{"formula": "Sr2ZnO2Cl2", "sg": "I4/mmm", "xc": "r2SCAN meta-GGA", "ΔEf [eV per atom]": -2.56}
{"formula": "LiMoSe2", "sg": "P-1", "xc": "r2SCAN meta-GGA", "ΔEf [eV per atom]": -0.91}
{"formula": "Ti₃Re₃Si₂B", "sg": "Pm, #6", "xc": "r2SCAN meta-GGA", "ΔEf [eV per atom]": -0.73}
{"formula": "TiMoBr6", "sg": "F222", "xc": "r2SCAN+rVV10", "ΔEf [eV per atom]": -1.10}
{"formula": "CaMn₃V₄O₁₂", "sg": "C2/m, #12", "xc": "r2SCAN+U", "ΔEf [eV per atom]": -2.48}
{"formula": "L21 ScCu₂Al", "xc": "DFT (PBE)", "ΔEf [eV per atom]": -0.42}
{"formula": "Mg₃Mn₂VO₆", "sg": "C2/m, #12", "xc": "PBE+U", "ΔEf [eV per atom]": -2.48}
{"formula": "U3Ni20B6", "sg": "Fm-3m", "xc": "r2SCAN meta-GGA", "ΔEf [eV per atom]": -0.31}